First-principles data

formula & symmetry & system & method & remark & result & measured \\
\hline
MoSn₃S₈ & R3̄m, #166 & +2% biaxial strain in the (0001) plane & DFT-PBE & - & DOS near EF (about ±0.4 eV) 0.480 states/eV per atom; ΔE vs. the undeformed cell 3.863 meV/atom; ⟨σ∥⟩ (tension positive) 1.259 GPa & - \\
HfW2TiO8 & P2/m & +1.2% biaxial strain in the (001) plane & DFT-PBEsol & - & DOS near EF (about ±0.4 eV) 0.548 states/eV per atom; ΔE vs. the undeformed cell 2.490 meV/atom; ⟨σ∥⟩ (tension positive) 3.050 GPa & - \\
NbPt₂Si₃ & Pmc2₁, #26 & - & DFT-r2SCAN & - & DOS near EF (about ±0.4 eV) 0.280 states/eV per atom & - \\
Ru₂PtNi₂Si₁₀ & R3m, #160 & - & vdW-DF-C09 & - & DOS near EF (about ±0.4 eV) 0.321 states/eV per atom & - \\
Ru₅NiGe₃Si₃ & Imm2, #44 & +0.8% uniaxial strain along [010] & DFT-PBEsol & - & DOS near EF (about ±0.4 eV) 0.425 states/eV per atom; ΔE vs. the undeformed cell 0.493 meV/atom; uniaxial tensile stress (negative in compression) 1.576 GPa & - \\
chromium diselenide & Pa3̄, #205 & - & rev-vdW-DF2 & - & DOS near EF (about ±0.4 eV) 0.387 states/eV per atom; spin polarisation in the vicinity of the Fermi level -21.25 %; largest local magnetic moment (spin contribution) 2.448 Bohr magnetons; E − E_1T 58.22 meV/atom & - \\
V₄GaS₈ & F4̄3m, #216 & - & DFT (LDA) & doubtful: the average over energy may be far from the value at the Fermi level itself, and can even change the other way & DOS near EF (about ±0.4 eV) 0.517 states/eV per atom; spin polarisation in the vicinity of the Fermi level -11.25 % & - \\
lithium nitridoferrate(III) & Ibam, #72 & -2.4% uniaxial strain along [010] & DFT-PBEsol & - & DOS near EF (about ±0.4 eV) 0.390 states/eV per atom; spin polarisation in the vicinity of the Fermi level -26.20 %; largest local magnetic moment (spin contribution) 0.468 Bohr magnetons; ΔE vs. the undeformed cell 4.262 meV/atom; uniaxial tensile stress (negative in compression) -6.114 GPa & - \\
Al4B4N5As3 & P3m1 & - & DFT-PBE & - & DOS near EF (about ±0.4 eV) 0.123 states/eV per atom & - \\
MnFeNi₂ & P4/mmm, #123 & -2% biaxial strain in the (001) plane & RPBE & - & DOS near EF (about ±0.4 eV) 0.958 states/eV per atom; largest local magnetic moment (spin contribution) 3.103 Bohr magnetons; ΔE vs. the undeformed cell 6.539 meV/atom; ⟨σ∥⟩ (tension positive) -4.536 GPa & - \\
CaMg4Yb & P-6m2 & - & DFT-PBEsol & doubtful & DOS near EF (about ±0.4 eV) 0.674 states/eV per atom & - \\
Mo₄InSe₈ & F4̄3m, #216 & - & DFT-PBEsol & doubtful: the average over energy may be far from the value at the Fermi level itself, and can even change the other way & DOS near EF (about ±0.4 eV) 0.384 states/eV per atom; spin polarisation in the vicinity of the Fermi level -20.60 % & - \\
WZrTi2Si8 & Amm2 & - & DFT (LDA) & - & DOS near EF (about ±0.4 eV) 0.410 states/eV per atom & - \\
CrMoN₂ & P3m1, #156 & -1% uniaxial strain along [1-100] & TPSS & - & DOS near EF (about ±0.4 eV) 0.519 states/eV per atom; ΔE vs. the undeformed cell 1.184 meV/atom; uniaxial tensile stress (negative in compression) -4.615 GPa & - \\
MoCuAl₁₀ & R3̄, #148 & - & DFT-PBE & - & DOS near EF (about ±0.4 eV) 0.498 states/eV per atom & - \\
HfTa3Si4 & Pmmn & - & DFT-PBE & - & DOS near EF (about ±0.4 eV) 0.422 states/eV per atom & - \\
GeSiCSn & P3m1, #156 & - & BLYP+SOC & - & DOS near EF (about ±0.4 eV) 0.290 states/eV per atom & - \\
Hf3ZrTi2N6 & P-1 & -0.8% biaxial strain in the (001) plane & DFT (LDA) & - & DOS near EF (about ±0.4 eV) 0.360 states/eV per atom & - \\
manganese ditelluride & Pa3̄, #205 & +1.5% biaxial strain in the (110) plane & LAK & - & DOS near EF (about ±0.4 eV) 0.529 states/eV per atom; spin polarisation in the vicinity of the Fermi level 7.11 %; largest local magnetic moment (spin contribution) 3.979 Bohr magnetons & unstrained MnTe2 (cubic, Pa-3): ordered moment 5 μB (for Mn, 4.2 K) \\
Ga7N6As & R3m & - & DFT (LDA) & doubtful & DOS near EF (about ±0.4 eV) 0.115 states/eV per atom & - \\
Sn₂Hf₄C₃Ge₃ & P3m1, #156 & - & rev-vdW-DF2 & - & DOS near EF (about ±0.4 eV) 0.451 states/eV per atom & - \\
TaNbW₂Se₈ & Pmm2, #25 & -1.6% biaxial strain in the (010) plane & rev-vdW-DF2 & - & DOS near EF (about ±0.4 eV) 0.397 states/eV per atom; ΔE vs. the undeformed cell 7.526 meV/atom; ⟨σ∥⟩ (tension positive) -3.493 GPa & - \\
Ti₇NiSi₈ & Cm, #8 & - & SCAN & - & DOS near EF (about ±0.4 eV) 0.457 states/eV per atom & - \\
Ba₃TaTi₂O₉ & P4/mmm, #123 & +3% uniaxial strain along [110] & DFT-r2SCAN & doubtful & DOS near EF (about ±0.4 eV) 0.202 states/eV per atom & - \\
HfTaSi & Pnma, #62 & on the lattice of HfMoSi & DFT-PBE & - & DOS near EF (about ±0.4 eV) 0.490 states/eV per atom & - \\
ordered Zr₀.₈Hf₀.₂S₂ & Immm, #71 & - & DFT-PBEsol & - & DOS near EF (about ±0.4 eV) 0.313 states/eV per atom & - \\
ordered W₀.₅Mo₀.₅Si₂ & Cmme, #67 & -1% biaxial strain in the (010) plane & WC & - & DOS near EF (about ±0.4 eV) 0.122 states/eV per atom & - \\
Al₈C₃Sn₃ & C2/m, #12 & at 2.5 GPa & DFT-PBE & doubtful & DOS near EF (about ±0.4 eV) 0.251 states/eV per atom & - \\
GaB5N4As2 & P3m1 & at 4 GPa & DFT (LDA) & doubtful & DOS near EF (about ±0.4 eV) 0.107 states/eV per atom & - \\
VFeNi₆ & Cmmm, #65 & - & DFT-PBE & - & DOS near EF (about ±0.4 eV) 0.894 states/eV per atom; spin polarisation in the vicinity of the Fermi level -29.90 %; largest local magnetic moment (spin contribution) 3.012 Bohr magnetons & - \\
SbBN2 & P3m1 & - & DFT (LDA) & - & DOS near EF (about ±0.4 eV) 0.189 states/eV per atom & - \\
ordered Ta₀.₅Nb₀.₅N & Amm2, #38 & - & LAK & - & DOS near EF (about ±0.4 eV) 0.144 states/eV per atom & - \\